First-principles data

1. Y2LuAlO (yttrium lutetium aluminum oxide) (#123): PBEsol elastic constant C33 185.8 GPa, elastic constant C44 58.65 GPa, Poisson's ratio (Voigt–Reuss–Hill average) 0.244, longitudinal sound velocity vl (polycrystalline) 5.044 km/s, polycrystalline shear wave velocity 2.933 km/s, elastic Debye temperature θD 357.4 K
2. Ta3W2Ru intermetallic (#156): PBEsol elastic constant C33 431.2 GPa, elastic constant C44 125.0 GPa, direction-averaged Drude plasma frequency 5.415 eV, free-carrier plasma energy in the ab plane 5.521 eV, Drude plasma frequency for light polarized along c 5.197 eV, direction-averaged ρλ 11.24 10⁻¹⁶ Ω m²